First-principles data

(100) surface of β-ZrF4, top Zr atom (originally bonded to 6 F) carrying 4 OCH3 (the surface has 4 F fewer), 1.54 nm² slab cell by r2SCAN+rVV10 (remark: a state may be metastable) -> q_Bader(Zr) 2.73 e, net Bader charge of all ligands -2.37 e, outward displacement Δz of the zirconium atom 0.17 angstrom, minimum bond length of the Zr atom to the surface 2.18 angstrom, number of surface bonds retained by the Zr atom 3